Calculated properties

At the r2SCAN level, Na on B's site in zinc-blende BP in F-43m (charge +1, 1 unpaired electron, Na relaxed off the site) (remark: rough, as its spin state depends on the k-points; its structure depends on the supercell's size) shows a sodium–phosphorus separation (2 closest P atoms neighbouring Na or its initial position) of 2.34 angstrom, a 3rd shortest Na–P distance, counting neighbors of Na and of its unrelaxed position of 2.36 angstrom and a Na–P distance (4th nearest P among the neighbors of Na and of its original site) of 2.71 angstrom.